DFT results

- tetragonal lead hafnate in P4mm: PBEsol directional harmonic mean hole mass ⟨1/m_h*⟩⁻¹ 0.550 mₑ
- trigonal AlGa2P3 in P3m1: PBEsol directional harmonic mean hole mass ⟨1/m_h*⟩⁻¹ 0.243 mₑ
- rhombohedral Ag2TaNbO6 in R32, superlattice with 2/2 periodicity: PBEsol directional harmonic mean hole mass ⟨1/m_h*⟩⁻¹ 1.641 mₑ
- trigonal CdMgZn2Se2S2 in P3m1, superlattice with 2/2 periodicity: revPBE directional harmonic mean hole mass ⟨1/m_h*⟩⁻¹ 0.394 mₑ
- BaSrCa2N2Cl2 in R3m, 1 + 1 superlattice: PBE+D3(BJ) (remark: doubtful) directional harmonic mean hole mass ⟨1/m_h*⟩⁻¹ 3.784 mₑ
- MoWS3Se in P3m1, 1 + 1 superlattice: PBE+D3(BJ) directional harmonic mean hole mass ⟨1/m_h*⟩⁻¹ 0.727 mₑ
- orthorhombic beryllium bromide in Ibam: PBE+D3(BJ) directional harmonic mean hole mass ⟨1/m_h*⟩⁻¹ 2.534 mₑ
- monoclinic HfZrGeSiO8 in P2, superlattice with 2/2 periodicity: rSCAN directional harmonic mean hole mass ⟨1/m_h*⟩⁻¹ 1.545 mₑ
- trigonal Sn2SiGeC4 in P3m1, superlattice with 2/2 periodicity: PBEsol directional harmonic mean hole mass ⟨1/m_h*⟩⁻¹ 0.402 mₑ
- HfGeSi4C6 in P3m1, 1 + 1 superlattice: GFN1-xTB (tight binding) (remark: doubtful) directional harmonic mean hole mass ⟨1/m_h*⟩⁻¹ 1.995 mₑ
- WMoSe2S2 in P-6m2, 2 + 2 superlattice: GFN1-xTB (tight binding) (remark: doubtful: it relaxed to a cell whose proportions differ from the given one's by over 8%) directional harmonic mean hole mass ⟨1/m_h*⟩⁻¹ 1.087 mₑ, Voigt–Reuss–Hill shear modulus 33.11 GPa, isotropic Young's modulus in the Voigt–Reuss–Hill (VRH) scheme 82.85 GPa, stiffness matrix element C11 166.1 GPa, stiffness matrix element C12 30.84 GPa, stiffness matrix element C13 10.69 GPa
- monoclinic GaAlAsP in Pc, superlattice with 2/2 periodicity: GLLB-SC directional harmonic mean hole mass ⟨1/m_h*⟩⁻¹ 0.301 mₑ
- trigonal Mo2S3Se in P3m1: GLLB-SC directional harmonic mean hole mass ⟨1/m_h*⟩⁻¹ 0.793 mₑ
- MgZnS2 in P3m1: LDA directional harmonic mean hole mass ⟨1/m_h*⟩⁻¹ 0.458 mₑ
- W4SeTe7 in Pm: PBE (remark: doubtful) directional harmonic mean hole mass ⟨1/m_h*⟩⁻¹ 0.506 mₑ
- Ga3P2As in Cm: PBEsol+D3 directional harmonic mean hole mass ⟨1/m_h*⟩⁻¹ 0.193 mₑ